Within PW6B95-D3(BJ)//ωB97X-D3(BJ), the reactant complex of the gas-phase abstraction MoH2Cp2 + CH3 → MoHCp2 + CH4 (S = 1/2) (remark: not checked against measurements) is found to have a ΔH_298 with respect to the isolated reactants of -5.2 kJ mol⁻¹.
Within r2SCAN+rVV10, InMe3 adsorbed on amorphous HfO2 with 6.7 OH per nm² (associative (non-dissociative) adsorption at 0.84 nm⁻²) (remark: one small patch, and a learned potential made the glass) is found to have a q_ads (Bader, net) of -0.06 e and a vacuum energy level shift on adsorption of 0.53 eV.
Within DFT-r2SCAN, an O atom (neighbours Zn at 1.85 Å (which has 4 O), Ga at 1.91 Å (5 O), In at 2.21 Å (6 O); 2.18 Å from the defect) at an O vacancy holding one H (charge +1; as H on metal; the missing O was bonded to 1 In, 1 Ga and 2 Zn; nearest metals Ga at 1.9 Å, Zn at 2.1 Å, Zn at 2.5 Å, In at 2.6 Å and Ga at 3.5 Å) in amorphous InGaZnO4 (cooled at 3 K/ps) (remark: such values missed their lab check; a learned potential made the glass) is found to have a C_Q(¹⁷O) of -2.51 MHz and a η (EFG) of 0.45.
Within rev-vdW-DF2 on r2SCAN+rVV10 geometries, the reaction Si-H + H2 → Si-H + H2 of one molecule with one Si-H bond in hydrogenated a-Si containing 10 atomic percent hydrogen (represented by H₁₂Si₁₀₈) (at one 1.49 Å bond picked for a low transition state, with the attacked Si bonded to 2 H and 2 Si, and the leaving H to 1 Si) (remark: not checked against measurements; a learned potential made the glass; some cells of the glass have a lower form) is found to have an energy of the unreacted molecule adjacent to the bond vs. the isolated molecule and guest-free glass of -0.17 eV.
the gas-phase reaction BiH2(iPr) → BiH + C3H8 was studied in PBE0-D3(BJ), where its absolute value of the TS imaginary frequency equals 1173 cm-1, its Bi···H separation in the TS structure for the bond undergoing scission equals 1.821 angstrom, its Bi···C separation in the TS structure for the bond undergoing scission equals 2.542 angstrom and its d(C-H) of the forming bond in the transition state equals 1.554 angstrom.
the reaction Ru(CH2CHCHCH2)(PhEt)(g) + 4 CH3OH(g) → Ru(s) + 3 CH3CH2CHCH2(g) + 4 HCHO(g) (PhEt: ethylbenzene) was studied in CCSD(T) with measured sublimation enthalpies, where its heat of reaction at 298 K (ΔH) equals 1.75 eV.
EtSH adsorbed on Si(100)-(2×1), with one H on each dimer atom (associative (non-dissociative) adsorption at 0.85 nm⁻²) was studied in RPA@PBEsol//r2SCAN+rVV10 (remark: not checked against measurements), where its adsorption energy, negative when adsorption is favourable equals -0.22 eV.
Within r2SCAN+rVV10//rev-vdW-DF2, Al(CH₃)₂ClI(ads) + TiI₃(ads) → Ti(CH₃)I₃(ads) + Al(CH₃)ClI(ads) on Al-terminated γ-TiAl(110) (remark: the same calculation in rev-vdW-DF2 missed its lab check; the saddle is only one stage's, and another may be higher; the barrier may be too low, as DFT didn't follow the whole path; DFT didn't follow the whole path; the slab's lower magnetic state isn't used) is found to have a transition-state energy relative to the separately adsorbed reactants of 0.87 eV.
Within harmonic transition-state theory on optB88-vdW//rev-vdW-DF2, the reaction MoO2Cl2* → MoOCl2* + O* on Mo(321) precovered with 10.8 O per nm² (1.11 nm² cell) (remark: the same calculation in rev-vdW-DF2 missed its lab check on clean surfaces' barriers; the layer rearranges into a higher form than its reference, and a lower one may exist; an adsorbed state may be short-lived; the barrier may be far too high, as the path may not begin at the reactant's lowest pose; the saddle has no imaginary mode on a rigid slab; an earlier saddle may be higher; may be too fast, as any rise to the separated fragments isn't counted) is found to have a base-10 logarithm of the forward reaction rate constant in s⁻¹ at 200 °C of 5.3, a base-10 logarithm of the forward reaction rate constant in s⁻¹ at 300 °C of 6.6 and a base-10 logarithm of the forward reaction rate constant in s⁻¹ at 400 °C of 7.6.
gaseous RhH(OAc)2 (name: bis(acetato)hydridorhodium) was studied in ωB97M-V//ωB97X-D3(BJ), where its Rh 4d weight in the hole orbital created by vertical ionization equals 78 %, its O 2p weight in the hole orbital created by vertical ionization equals 21 % and its √⟨r²⟩ of the orbital emptied upon vertical ionization equals 1.3 angstrom.
Within r2SCAN+rVV10 with PBEsol's Born charges and ε∞, perovskite-phase SrTiO₃ with Ba occupying 4 of the Sr sites in 8 formula units (one quasi-random cell, (001) film clamped to the lattice of LaNiO3, space group P42mc, pseudocubic axes a ≤ b, single domain at 0 K and fixed strain) (remark: this method missed its lab check; functionals give different forms of the perovskite cell; for one orientation of the dopants; the cell is polar, so this may be a frozen ferroelectric's response; r2SCAN+rVV10 missed a lab check of how strain shifts anatase's soft mode; omits the quantum motion that keeps real SrTiO3 non-polar) is found to have an out-of-plane ΔP at 1 MV/cm (softer polarity) of 1.65 μC/cm2 and a dielectric energy storage density under 1 MV/cm perpendicular to the film for the softer field sign of 0.83 J/cm³.
the reaction Al(CH₃)₂* + NiCl₂* → Al(CH₃)₂Cl* + NiCl* on the Al/Ni-terminated NiAl(110) surface was studied in optB88-vdW//rev-vdW-DF2 (remark: the same calculation in rev-vdW-DF2 missed its lab check; the saddle is only one stage's, and another may be higher; DFT didn't follow the whole path), where its transition-state energy relative to the separately adsorbed reactants equals 0.36 eV.